DFT results

Task: estimate the r²SCAN+rVV10 result for Sr2LaInS4 (space group P4/mmm, #123).
Answer: magnetic moment 0.00 μB per atom

Task: estimate the DFT (PBE) result for TmCoNi3B4 (space group Pmn21, #31).
Answer: mean atomic volume 9.8 A^3/atom